1. alpha-quartz SiO2, complex of N on the O site and Ge on the Si site, charge 0, spin 1/2, about C1 symmetry, nucleus: O with 2 Si at 1.60 to 1.61 Å, 2.66 Å from the atom with the most spin: PBEsol on HSE06 geometries a_iso(¹⁷O) -3.78 MHz, anisotropic ¹⁷O hyperfine coupling constant b (A∥ = a + 2b) -1.88 MHz, ¹⁷O quadrupolar coupling constant C_Q -4.96 MHz, spin density integrated over the atom's Voronoi cell 0.010 electrons
2. monoclinic HfO2 (space group P21/c), interstitial Mo, charge +3, spin 1/2, about C1 symmetry, nucleus: O with 1 Mo at 2.09 Å, 3 Hf at 2.10 to 2.28 Å and 1 O at 2.40 Å, 2.09 Å from the atom with the most spin: HSE a_iso(¹⁷O) -4.88 MHz, anisotropic ¹⁷O hyperfine coupling constant b (A∥ = a + 2b) -4.85 MHz, ¹⁷O quadrupolar coupling constant C_Q -3.42 MHz, asymmetry of the EFG tensor 0.41, spin density integrated over the atom's Voronoi cell 0.029 electrons, s-projected spin magnetization within the atom's PAW sphere 0.001 electrons
3. alpha-Al2O3, O self-interstitial, charge +2, spin 1, about C1 symmetry, nucleus: O with 4 Al at 1.88 to 2.02 Å, 3.48 Å from the atom with the most spin: DD-PBE0 on HSE06 geometries (remark: a lower, rearranged state exists; the ground state is unsure) a_iso(¹⁷O) -3.31 MHz, anisotropic ¹⁷O hyperfine coupling constant b (A∥ = a + 2b) -2.02 MHz, ¹⁷O quadrupolar coupling constant C_Q 2.34 MHz, spin density integrated over the atom's Voronoi cell 0.021 electrons